| formula | system | method | remark | core-level Ir 4f7/2 binding energy (from the Fermi level, calibrated to one measured line) [eV] | core-level Ir 4f7/2 binding-energy shift (relative to the substrate's own line) [eV] | initial-state part of the Ir 4f7/2 shift (relative to the substrate's own line) [eV] | final-state (screening) part of the Ir 4f7/2 shift (relative to the substrate's own line) [eV] |
|---|---|---|---|---|---|---|---|
| clean Ir(111) | surface Ir atom (bonded to H and 9 Ir; level with the adsorbate-free surface's top heavy atom; one of 4 alike) beside reacted SiH3(NEt2) (split into C4H10NSi (on Ir) and 3 × H (on Ir)), θ = 0.98 nm⁻² | r2SCAN ΔSCF on r2SCAN+rVV10 geometries | its lab check passed, but had no case like this; other products may be lower | 60.36 | -0.45 | -0.46 | 0.01 |